Simulation summary

compound & case & functional & remark & result \\
\hline
Ga vacancy near the HfO2/GaN(0001) interface & GaN (0001) Ga-face against HfO2, interface 1, 3.5 Å into GaN, site bonded to 4 N & HSE & one site in one model; this method missed its lab check & isotropic 14N hyperfine parameter at the most spin-polarized atom in charge state -1 18.0 MHz \\
[TeO(C2O4)(OH)4]2- (solvent: water) & octahedral, singlet, ligand bound by 1 carboxyl O; ligand, in any protonation state: oxalate & ωB97M-V/SMD//B3LYP-D4 with no outer waters & - & Te partial atomic charge (IAO) 2.78 e; Knizia IAO charge on the oxalate ligand -1.59 e; IAO group charge averaged over the hydroxide ligands -0.51 e; IAO partial charge on the oxo oxygen -1.13 e; net atomic charge of the most positive H from IAO population analysis 0.408 e \\
hydroxylated monoclinic ZrO2(-111), with 4.5 bridging OH per nm² & reaction O-Ti(OiPr)3* + H2O → O-Ti(OH)(OiPr)2* + iPrOH (co-reactant's ligand exchange; following O-H* + Ti(OiPr)4 → O-Ti(OiPr)3* + iPrOH; the grafted Ti is bonded to two O of the surface), 1.33 nm² cell & r2SCAN+rVV10 & - & E_HOMO − E_vac of the slab after the reaction step with any gaseous product removed -6.20 eV; slab ε_LUMO referenced to the vacuum level (after the step, any evolved gas removed) -2.11 eV; change in outward dipole moment per cell from the pre-reaction to the post-reaction surface (any gaseous product removed) -0.11 e Å \\
monolayer α-In2Se3-type GaInTe3 whose planes run Te, Ga, Te, In, Te from the bottom & reversed state with the fourfold cation uppermost, in-plane lattice held at the polar value, polar state having the fourfold cation beneath & r2SCAN+rVV10 & not checked against measurements; the reversed form is unstable & minimum Ga–Te distance for 6-fold coordinated Ga 2.78 Å; max d(Ga-Te) for CN(Ga) = 6 2.97 Å; minimum In–Te distance for 4-fold coordinated In 2.73 Å; max d(In-Te) for CN(In) = 4 2.82 Å \\
O vacancy near the SiO2/polar-Al0.25Ga0.75N interfaces & 5.9 Å into the amorphous SiO2 from interface 1, the metal face, (0001), of Al0.25Ga0.75N against SiO2, total charge 0, reaction: among the atoms of Si-Si + a free H atom, a step that forms Si-H & HISS & one path at one site in one model; a more direct path may be much lower; a doubtful saddle; no saddle lies above both ends; not checked against measurements & TS energy vs. the neutral site alone plus a free H atom 0.10 eV \\
amorphous In-Ga-Zn oxide (In:Ga:Zn = 3:2:1) & O atom (bonded to 2 In and 1 Ga; 2.46 Å from the defect) at an O vacancy holding one H (charge -1; as H on metal; the missing O was bonded to 3 In; nearest metals In at 1.9 Å, In at 2.0 Å, In at 2.4 Å, In at 3.0 Å and Ga at 3.5 Å) & r²SCAN & such values missed their lab check; a learned potential made the glass; metals trap two of the electrons, and in HSE06 such forms are almost never as stable as charge +1 & ¹⁷O quadrupole coupling constant (C_Q) 5.95 MHz; asymmetry ηQ of the quadrupole coupling tensor 0.06 \\
polar orthorhombic (Pca21) Hf0.5Zr0.5O2 with Sr on 6.25% of the cation sites and compensating vacancies on 3.12% of the O sites & (111) film at +2% biaxial strain, one quasi-random Hf15Zr15Sr2O62 cell, uniform polarization reversal with the polar and spacer layers swapping roles & r²SCAN & the same calculation in r2SCAN+rVV10 missed its lab check; real films switch at far lower fields & intrinsic coercive field from the maximum slope of the switching path, forward 5.9 MV/cm; ideal coercive field from the steepest point of the switching energy profile, backward 2.9 MV/cm \\
protonolysis reaction Ir(CH3O)2F4(g) + CH3OH(g) → Ir(CH3O)3F3(g) + HF(g) & - & ωB97M-V//ωB97X-D3(BJ) & - & Eckart tunneling correction factor for the highest transition state at 100 °C 1; Eckart tunneling correction factor for the highest transition state at 200 °C 1; Eckart tunneling correction factor for the highest transition state at 300 °C 1; Eckart tunneling correction factor for the highest transition state at 400 °C 1 \\
Sn-substituted ZrSi2(021) (Si-terminated, one Si → Sn, site depth 5.3 Å) & c < a < b setting & r2SCAN+rVV10 on rescaled rev-vdW-DF2 geometries & the same calculation in rev-vdW-DF2 missed its lab check on pure metals; not fully relaxed & E_sub (Sn replacing Si, solid α-Sn and solid Si references) 0.60 eV \\
amorphous In-Ga-Zn oxide (In:Ga:Zn = 1:4:1) & Ga atom (bonded to 4 O; 2.64 Å from the defect) at an O vacancy (charge +2; the missing O was bonded to 1 In and 2 Ga; nearest metals Ga at 2.1 Å, In at 2.1 Å, Ga at 2.6 Å, Ga at 3.0 Å and In at 3.5 Å) & LAK on r2SCAN geometries & such values missed their lab check; a learned potential made the glass & C_Q (e²qQ/h) of ⁷¹Ga 27.0 MHz \\
adsorbate-free Ru(0001) & O atom (bonded to C and Ti) of intact adsorbed Ti(OiPr)4, surface coverage 0.63 nm⁻² & r2SCAN on r2SCAN+rVV10 geometries & a charge-transfer final state, so the main line may lie higher & QTAIM charge of O in the presence of the core hole, including the hole's charge -0.71 e; gain in QTAIM electron population of the adsorbate due to the core hole (exaggerates the charge transfer) 0.71 \\
gas-phase oxygen transfer Pt(acac)2 + N2O → PtO(acac)2 + N2 & acac: acetylacetonate & ωB97M-V//ωB97X-D3(BJ) & - & Eckart tunneling correction factor for the highest transition state at 100 °C 1.4; Eckart tunneling correction factor for the highest transition state at 200 °C 1.2; Eckart tunneling correction factor for the highest transition state at 300 °C 1.1; Eckart tunneling correction factor for the highest transition state at 400 °C 1.1 \\